First-principles data

Q: What does DFT (PBEsol) give for Au6 In1 Sn1 (P-6m2, hexagonal)?
A: The frequency of the lowest Γ-point optical mode (negative values denote imaginary frequencies) is 38.26 cm-1.

Q: What does r2SCAN meta-GGA give for BaMgPdCd (Cm)?
A: The unit cell dimension a is 8.291 Å, the lattice parameter b is 4.785 Å, the length of lattice vector c is 6.368 Å, the D_calc is 5.549 g/cc, the nearest-neighbor distance averaged over all atoms is 2.907 Å and the average distance from Cd to its 6 nearest neighbors is 2.885 Å.